Computed values

[r2SCAN meta-GGA] InGaZnO₄ (amorphous, low density, 4.75 g/cm³), O atom (bonded to 1 In, 1 Ga and 1 Zn; to 1 In, 1 Ga and 2 Zn without the defect; 2.56 Å from the defect) at an O vacancy (charge +2; the missing O was bonded to 1 In, 1 Ga and 1 Zn; nearest metals Zn at 2.3 Å, In at 3.3 Å, Ga at 3.3 Å and In at 3.6 Å) (remark: not checked against measurements; a learned potential made the glass; without the cell's charged background, about 0.2 eV higher per unit of positive charge; with the core hole its sign may differ): initial-state O 1s binding energy relative to the average for oxygen in the defect-free film = -0.16 eV, change in the atom's initial-state O 1s binding energy on introducing the defect = 0.17 eV